Computed values

VTaC2 (space group R-3m), Ti substituting for Ta, 1 in 7 by DFT (r2SCAN) -> electronic DOS in a window of about ±0.4 eV centered on the Fermi energy 0.412 states/eV per atom